Calculated properties

Q: What does HISS give for a B-for-Be substitution in bromellite (beryllia) (N↑ − N↓ equivalent to 0 μB at q = -1 and 1 μB at q = -2) (remark: it has rearranged away from the named sites; one charge is never the lowest (negative U); one vibration describes it poorly; from an extrapolated curve; such barriers missed their lab check, and real ones can be far lower)?
A: The Marcus-theory energy barrier to electron capture, initial charge -1 is 0.35 eV.

Q: What does DFT-r2SCAN give for vacancy-mediated Pt diffusion in tungsten carbide (space group P-6m2) (on the C sublattice, in a pair with one C vacancy) (remark: not checked against measurements; the host rearranges differently round the pair and the lone vacancy)?
A: The solute–vacancy binding energy (positive = attractive) is 1.13 eV.

Task: estimate the PBEsol ΔSCF on r2SCAN+rVV10 geometries result for a surface Pt atom (bonded to 9 Pt, and to O of the adsorbate; 1.2 Å below the adsorbate-free surface's top heavy atom) beside reacted acetic acid (split into C2H3O (on O and Pt) and OH (on Pt)) on Pt(111)-(2×2)-O (θ = 1/4, fcc sites) (coverage = 0.94/nm2) (remark: other products may be lower).
Answer: BE(Pt 4f7/2) relative to the Fermi edge with single-line experimental calibration 71.12 eV and Pt 4f7/2 relative binding energy (substrate line set to zero) 0.06 eV

Q: What does DD-PBE0 on HSE06 geometries give for an Ag-for-Zn substitution complexed with a Li interstitial in wurtzite zinc(II) oxide (space group P6_3mc) (charge +1, spin 1/2, about Cs symmetry, nucleus: Ag with 4 O at 2.03 to 2.38 Å and 1 Li at 2.60 Å, part of the defect and with the most spin)?
A: The N↑ − N↓ in the atom's Voronoi cell is 0.411 electrons.

Q: What does r2SCAN+rVV10 with HSE06 band edges give for an Au-for-Al substitution in zinc-blende aluminum antimonide?
A: The most positive thermodynamically stable charge state is 0.00 e and the lowest charge state that is stable is -2 e.

Task: estimate the r2SCAN molecular dynamics result for the Ga PKA in gallium(III) nitride (space group P6_3mc) (wurtzite (B4), 4-fold coordinated by N, 192-atom box at 0 K, initial momentum tilted about 3° from [10-10] and 59° from the bond vector toward a neighbor, with the N atom 3.7 Å ahead lying 0.6 Å off the recoil axis) (remark: not checked against measurements; from the kinematics of one head-on collision with a free atom).
Answer: minimum hydrogen ion kinetic energy to reach the recoil threshold for any stable defect 874 eV, minimum helium ion kinetic energy to reach the recoil threshold for any stable defect 239 eV, minimum boron ion kinetic energy to reach the recoil threshold for any stable defect 106 eV, minimum fluorine ion kinetic energy to reach the recoil threshold for any stable defect 72.9 eV, minimum argon ion kinetic energy to reach the recoil threshold for any stable defect 53.0 eV and minimum arsenic ion kinetic energy to reach the recoil threshold for any stable defect 49.2 eV

Task: estimate the HISS result for a Ga dangling bond (backed by two As and one O) with added SH near the interface of Al2O3 on cation-terminated In0.5Ga0.5As(001) (distance into In0.5Ga0.5As from interface 1: 0.4 Å (upper cation-terminated (001) face of In0.5Ga0.5As, Al2O3 overlayer)) (remark: one site in one model; the site was built around H, so may be tight; a lower structure may be missing; not checked against measurements).
Answer: dissociation energy into the defect plus a free SH radical (positive if bound), charge 0 conserved 3.06 eV, SH dissociation energy to the free SH radical, Fermi level at the valence-band edge of In0.5Ga0.5As 2.06 eV, passivation energy relative to a free SH radical (positive for binding), mid-gap Fermi level in In0.5Ga0.5As 2.47 eV and ΔEb (positive if bound) relative to a free SH radical for EF = E_CBM(In0.5Ga0.5As) 2.89 eV

Task: estimate the LAK on r2SCAN geometries result for an O atom (bonded to 1 In and 2 Ga; 3.96 Å from the defect) at an O vacancy holding two H (charge 0; as two H on metals; the missing O was bonded to 2 In and 1 Ga; nearest metals Ga at 1.7 Å, In at 2.2 Å, In at 2.2 Å, In at 3.6 Å and Ga at 3.7 Å) in amorphous In-Ga oxide (In:Ga = 1:1) (remark: such values missed their lab check; a learned potential made the glass).
Answer: C_Q(¹⁷O) 4.62 MHz

Task: estimate the ωB97M-V/C-PCM//B3LYP-D4 result for HF-assisted aqueous H2O2 oxidation of Si-H in the Si(SiH3)2(OH)-H model cluster of silicon (microsolvated by 3 additional waters, 1 M etchant with its components preassociated, oxidation via a stepwise route) (remark: this method missed its lab check; in ωB97M-V/SMD it lies below a neighboring minimum, so is no barrier from that side).
Answer: ΔG at 25 °C from the separated reactants to the first transition state (Si–O bond formation with hydrogen transfer) 74.8 kJ/mol

Task: estimate the r2SCAN+rVV10 result for the etch step (*N)2(*NH)SiF + HF(g) + H2O(g) → (*N)2SiF2···*NH2 + H2O(g) (HF adding across the Si-N back bond (to *NH), with H2O as the proton's relay; biaxially strained by -4%) on β-Si3N4(0001) surface with 6.0 NH2 groups and 6.0 NH groups per nm² (in-plane cell area of 1.38 nm²) (remark: this method missed its lab check on barriers; other bonds change too).
Answer: intrinsic activation barrier (referenced to the adsorbed reactants) 1.45 eV, energy of the transition state with respect to the infinitely separated reactants -0.01 eV, reverse barrier from an intermediate 0.83 eV and overall Ea (max. rise from any state to a later one, incl. desorption) 1.68 eV

Task: estimate the harmonic transition-state theory on optB88-vdW//rev-vdW-DF2 result for MoOF4* + Zn* → MoOF3* + ZnF* over Mo(110) at an Zn precoverage of 14.3 per nm² (A = 1.12 nm²) (remark: the same calculation in rev-vdW-DF2 missed its lab check on clean surfaces' barriers; the barrier may be too low, as DFT didn't follow the whole path; DFT didn't follow the whole path; may be too fast, as any rise to the separated fragments isn't counted).
Answer: log10 of the forward rate constant in site⁻¹ s⁻¹ at 200 °C and unit coverages 12.3, log10 of the forward rate constant in site⁻¹ s⁻¹ at 300 °C and unit coverages 12.4 and log10 of the forward rate constant in site⁻¹ s⁻¹ at 400 °C and unit coverages 12.4

Q: What does HSE06 on r2SCAN+rVV10 geometries give for monoclinic (P21/c) HfO2 with La on 12.5% and Si on 6.25% of cation sites and compensating vacancies on 3.12% of O sites (stress-free, Hf26La4Si2O62 SQS supercell, one configuration) (remark: not checked against measurements; a more distorted form of the stress-free monoclinic phase is lower)?
A: The highest occupied level relative to that of the polar Pca2_1 phase, aligned at the anions is -0.01 eV and the conduction band minimum relative to that of the polar Pca21 phase (aligned at the anions) is -0.33 eV.

Task: estimate the G0W0@ωB97X-D3(BJ)//ωB97X-D3(BJ) result for gaseous Mg(OH)(hfac) (name: (hexafluoroacetylacetonato)(hydroxo)magnesium) (remark: not checked against measurements).
Answer: negative of the energy of occupied level 2 relative to vacuum, counted from the highest, degenerate levels grouped 10.8 eV, negative of the energy of occupied level 3 relative to vacuum, counted from the highest, degenerate levels grouped 11.7 eV, negative of the energy of occupied level 4 relative to vacuum, counted from the highest, degenerate levels grouped 12.9 eV, negative of the energy of occupied level 5 relative to vacuum, counted from the highest, degenerate levels grouped 14.6 eV, negative of the energy of occupied level 6 relative to vacuum, counted from the highest, degenerate levels grouped 15.3 eV and negative of the energy of occupied level 7 relative to vacuum, counted from the highest, degenerate levels grouped 15.7 eV

Q: What does r2SCAN ΔSCF on r2SCAN+rVV10 geometries give for a surface O atom (bonded to 2 La, and to Ti of the adsorbate; level with the adsorbate-free surface's top heavy atom; one of 2 alike) beside the adsorbed product of the step O-H* + O-Ti(NMe2)3* → (O)2Ti(NMe2)2* + HNMe2 (earlier: Ti(NMe2)4 binds at O-H and loses NMe2 as HNMe2) on hydroxylated (0001) slab of hexagonal La2O3 (OH coverage: 10.0 nm⁻²) (coverage = 0.83/nm2) (remark: its lab check passed, but had no case like this; one of several forms of this termination; the surface is metastable, as it has a lower form; the substrate's O line converged slowly; the product may have lower forms)?
A: The O 1s initial-state shift vs. the substrate line is 0.85 eV.

Q: What does DFT (LDA) give for single-layer α-In2Se3-structured Ga2SeTe2 with atomic planes Se/Ga/Te/Ga/Te from the bottom up (also polar but AbBaC-stacked, relaxed at its own lattice parameter, the polar form meaning the one with its fourfold metal underneath) (remark: not checked against measurements; rough, as the gap is nearly or fully closed; the gap closes away from the polar form, so it's sensitive to the k-mesh)?
A: The relative energy (polar phase set to zero) is 4.64 meV per 5-atom cell.

Task: estimate the DFT-PBEsol result for the band of the O-H stretch of OH bonded to Ga (the lower in wavenumber of 2 such; one mode per cell) at the reacting site after the step O-GaMe2* + H2O → O-GaMe(OH)* + CH4 (earlier: GaMe3 binds at O-H and loses Me as CH4) on amorphous InGaZnO4 surface with 6.9 OH groups per nm² (simulation cell of 1.2 nm²) (remark: such values missed their lab check in r2SCAN+rVV10; one small patch, and a learned potential made the glass; the product may have lower forms).
Answer: harmonic vibrational wavenumber ν̃ 3613 cm⁻¹

Task: estimate the TASK on r2SCAN geometries result for 4H-SiC (P63mc) doped with 7.6×10²⁰ cm⁻³ Zn (1.56% of the Si sublattice) (periodically repeated neutral dopants, h site coordinated by 4 C, r2SCAN lattice constants of the pristine host, site symmetry 3m, no SOC) (remark: not checked against measurements; another form is close in energy, and other methods may prefer it; one dopant per cell can't show mixed charge states).
Answer: number of free carriers per dopant atom in the host bands 0.00

Task: estimate the HSE06 (partly with r2SCAN force constants) + T-matrix and Boltzmann transport result for an Ir-for-C substitution in 4H-silicon carbide (polytype 4H, site C(k), defect charge -1, Ir off-site after relaxation, defect density 1e20 cm^-3, scattering by free carriers excluded, direction-averaged) (remark: the same calculation in r2SCAN missed its lab check on dopants that give free carriers; the defect's scattering is probably a little low; from a small supercell, whose images affect the defect strongly).
Answer: LTC at 300 K with the defect modelled solely by changes in interatomic force constants 248 W/mK

Task: estimate the rev-vdW-DF2 with spin-orbit coupling result for a bilayer of GaSe-type GaInS2 (S-Ga-In-S from the bottom) on GaSe in AbbA BccB stacking (anion positions in capital letters, lowest plane first, strained to remove the lattice mismatch) (remark: not checked against measurements).
Answer: valence-band maximum (VBM) energy referenced to the upper vacuum level, at a fraction 0.14 of the path from Γ to K -6.159 eV, VBM weight on layer 1 from the bottom 69 %, VBM weight on layer 2 from the bottom 31 %, conduction band minimum at Γ relative to the top vacuum level -4.956 eV, fraction of the CBM state localized on layer 1 from the bottom 15 % and fraction of the CBM state localized on layer 2 from the bottom 85 %

Task: estimate the harmonic transition-state theory on r2SCAN+rVV10//rev-vdW-DF2 result for cyclo[C(CH3)CH2CH2CH2CH2](ads) → cyclo[C(CH3)CH2CH2CH2CH](ads) + H(ads) on Al-terminated ZrAl3(110) (D0_23 structure) (remark: the same calculation in rev-vdW-DF2 missed its lab check on barriers).
Answer: log10 of the forward rate constant in s⁻¹ at 200 °C 3.1, log10 of the forward rate constant in s⁻¹ at 300 °C 4.8, log10 of the forward rate constant in s⁻¹ at 400 °C 6.1 and lg(k_rev/s⁻¹) at 300 °C, site-normalised, unit coverages 4.9

Q: What does HISS give for the Si_2O≡Si• dangling bond with added NH2, near the Al2O3/Si(001) interface (interface 2 (lower Si(001) face in contact with Al2O3), 0.6 Å into the Si) (remark: one site in one model; the site was built around H, so may be tight; a lower structure may be missing; the passivant also bonds to other atoms; not checked against measurements)?
A: The dissociation energy into the defect plus a free NH2 radical (positive if bound), charge 0 conserved is 4.41 eV, the binding energy (bound if positive) w.r.t. the free NH2 radical, p-type limit with EF at the VBM of Si is 4.00 eV, the E_bind (gas-phase NH2 radical reference, >0 = bound), EF at midgap of Si is 4.41 eV and the energy released on binding a free NH2 radical, Fermi level at the conduction band minimum of Si is 3.78 eV.

Task: estimate the DFT-r2SCAN result for an O vacancy near the interface of Hf0.5Zr0.5O2/SiO2 on Si(001) (2.7 Å into the amorphous Hf0.5Zr0.5O2 from interface 2, the first interface of SiO2 with Hf0.5Zr0.5O2, at a site bonded to 1 Hf + 2 Zr) (remark: one site in one model; includes a wider rearrangement of the stack; not converged with the cell's size; a lower structure may be missing; the same calculation in HSE06 missed its lab check).
Answer: (+2/0) charge transition level above the Si VBM 0.67 eV

Q: What does DFT-r2SCAN give for Ti substituting for Mo at the coincidence interface of tetragonal MoSi2(110) with N-terminated TiN(111) (one solute atom per 0.71 nm², matched at 4:9 surface cells, rotated by 0.1°, TiN strained by 0.9% and 0.6%) (remark: not checked against measurements; an idealized interface, with no sites tried inside the TiN; a lower, rearranged form isn't counted; the fracture surfaces are metastable)?
A: The E_seg,FS (substitutional site in bulk MoSi2, solute on the MoSi2 fracture surface, negative if favourable) is -1.65 eV.

Q: What does DFT-r2SCAN give for a free-standing 0.76 nm diameter [100] nanowire of Cu3Al (space group Pmmn) (with the a axis shorter than b, 16 atoms per repeat, as Al4Cu12)?
A: The electronic density of states at the Fermi energy, N(EF) is 0.211 states/(eV atom).

Q: What does HSE06-D3(BJ)//r2SCAN+rVV10 give for the etch step (*Ge)2GeCl2 → the surface without it + GeCl2(g) (GeCl2 leaving; once the site has reacted with 1 HCl) on (2×1)-reconstructed Si0.5Ge0.5(100) surface with each dimer atom terminated by one chlorine atom (at the Ge that starts bonded to Cl at 2.17, Cl at 2.18, Ge at 2.45 and Ge at 2.46 Å, whose 2.45 Å bond breaks, whose 2.46 Å bond breaks, 1.22 nm² cell) (remark: r2SCAN+rVV10 missed its lab check on desorption; includes the strain of a crowded layer; one random arrangement of the alloy)?
A: The ΔE_rxn (to separated products) is 2.13 eV and the E_des of the gaseous product is 0.66 eV.

Task: estimate the DFT-HSE06 result for a vanadium-for-Si substitution in sinoite (disilicon dinitride oxide) (charge -2, spin 3/2, about C1 symmetry, nucleus: Si with 1 O at 1.64 Å and 3 N at 1.65 to 1.75 Å, 3.1 Å from the atom with the most spin).
Answer: N↑ − N↓ in the atom's Voronoi cell 0.009 electrons, s-projected spin magnetization within the atom's PAW sphere 0.003 electrons, p-orbital spin population in the atom's PAW sphere 0.003 electrons and d-projected spin magnetization within the atom's PAW sphere 0.002 electrons

Task: estimate the result of a mean-field microkinetic model on r2SCAN+rVV10//rev-vdW-DF2 (worse than guessing on published processes) for Ir growth on Ir(211) by thermal ALD with Ir(C2H4)2Cp–O3–H2 cycles (doses: 10 Pa for 2 s then 100 Pa for 10 s then 100 Pa for 10 s, with 5 s purges) (remark: this model missed its lab check; every site acts as a step edge in the model; the precursor already loosens a ligand as it lands; the model has no sink for the precursor's carbon, so any that stays limits growth; self-limited growth).
Answer: net growth per cycle (GPC) of Ir at 300 °C 8.0 atoms/nm² and net growth per cycle (GPC) of Ir at 400 °C 2.9 atoms/nm²

Task: estimate the DFT-PBEsol result for a 4-atom Zn cluster on hydroxylated α-Al2O3(0001), with 15.3 bridging OH per nm² (unreacted with the surface) (remark: the same calculation in r2SCAN+rVV10 missed its lab check; the flat form isn't level).
Answer: heaped or upright form energy, taken relative to the flat-lying form -0.69 eV

Q: What does DFT-r2SCAN give for a Ga atom (bonded to 4 O at 1.83 to 1.91 Å) in a-InGaO (In:Ga = 1:2) (defect-free quenched configuration #8) (remark: such values missed their lab check; a learned potential made the glass)?
A: The gallium-71 quadrupolar coupling C_Q is 15.8 MHz and the asymmetry parameter η of the electric field gradient tensor is 0.41.

Q: What does DFT-r2SCAN give for an Ag-for-Ga substitution in zinc-blende gallium(III) arsenide (N↑ − N↓ equivalent to 2 μB at q = 0 and 1 μB at q = -1) (remark: such energies were too low in their lab check)?
A: The vertical emission energy for radiative electron capture at charge state 0 is 0.65 eV, the vertical photoionisation energy for electron release from charge state -1 is 0.79 eV, the photon energy of vertical emission on hole capture at charge -1, if radiative is 0.17 eV and the vertical photoionization energy for hole emission from charge state 0 is 0.30 eV.

Task: estimate the DFT-HSE06 result for a N-for-O substitution complexed with a Si-for-Hf substitution in HZO (space group Pc) (polar orthorhombic phase, Hf and Zr in alternate (001) planes, charge 0, spin 1/2, on the O site with 2 Hf and 1 Zr at a mean 2.11 Å, about C1 symmetry, nucleus: O with 1 Si at 1.72 Å, 1 Hf at 2.18 Å and 1 Zr at 2.52 Å, 2.4 Å from the atom with the most spin) (remark: this charge is never the stable one).
Answer: p-orbital spin population in the atom's PAW sphere 0.063 electrons

Task: estimate the TASK result for interstitial H near the interface of HfO2/SiO2 on Si(110) (1.8 Å into the amorphous SiO2 from interface 1, the upper (110) face of Si against SiO2, bonded to 1 O at charge +1, bonded to 1 Hf + 1 Si at charge -1) (remark: one site in one model; shallow levels aren't counted; its depth differs with its charge).
Answer: ground-state charge state in the p-type limit (EF at the Si VBM) 1 e and most stable charge state for a Fermi level at the Si conduction-band edge -1 e